r2SCAN+rVV10 run on unsupported 6-cation-layer slab model of the rutile (P42/mnm) SnO2 (100) surface, under -2% biaxial strain, clean surfaces (remark: this method missed its lab check) finished: Δd_1,2/d_bulk (cation layers counted from the surface, average of both surfaces) = 0.7 %, Δd_2,3/d_bulk (cation layers counted from the surface, average of both surfaces) = 0.2 %, Δd_3,4/d_bulk (cation layers counted from the surface, average of both surfaces) = 0.2 %
r2SCAN+rVV10 run on free-standing (111) slab of polar orthorhombic (Pca21) Hf0.5Zr0.5O2 with 5 cation layers, P_s along c, interleaved Hf and Zr atomic layers, double-sided H2O adsorption, 4 per side per 45 Å² cell (remark: not checked against measurements) finished: deviation of the cation interplanar spacing d_1,2 from its bulk value (planes indexed from the surface with positive polarization charge) = 0.9 %, deviation of the cation interplanar spacing d_2,3 from its bulk value (planes indexed from the surface with positive polarization charge) = 0.7 %, deviation of the cation interplanar spacing d_3,4 from its bulk value (planes indexed from the surface with positive polarization charge) = 0.6 %, deviation of the cation interplanar spacing d_4,5 from its bulk value (planes indexed from the surface with positive polarization charge) = 0.4 %
r2SCAN+rVV10 run on a free-standing (101) film of 8 cation layers cut from polar orthorhombic (Pca21) HfO2, polar axis c, with 2 × (OH⁻ added on the positive face and H⁺ added on the negative face) per 36 Å² cell (remark: not checked against measurements) finished: deviation of the cation interplanar spacing d_1,2 from its bulk value (planes indexed from the surface with positive polarization charge) = -6.8 %, deviation of the cation interplanar spacing d_2,3 from its bulk value (planes indexed from the surface with positive polarization charge) = 4.3 %, deviation of the cation interplanar spacing d_3,4 from its bulk value (planes indexed from the surface with positive polarization charge) = -6.5 %, deviation of the cation interplanar spacing d_4,5 from its bulk value (planes indexed from the surface with positive polarization charge) = 2.1 %, deviation of the cation interplanar spacing d_5,6 from its bulk value (planes indexed from the surface with positive polarization charge) = -6.5 %, deviation of the cation interplanar spacing d_6,7 from its bulk value (planes indexed from the surface with positive polarization charge) = 4.3 %
r2SCAN+rVV10 run on M-phase (P21/c) ZrO2 (010) film with 6 layers of metal ions and vacuum on both sides, under +3% biaxial strain, clean surfaces (remark: this method missed its lab check) finished: Δd_1,2/d_bulk (cation layers counted from the surface, average of both surfaces) = -6.3 %, Δd_2,3/d_bulk (cation layers counted from the surface, average of both surfaces) = 5.1 %, Δd_3,4/d_bulk (cation layers counted from the surface, average of both surfaces) = 0.7 %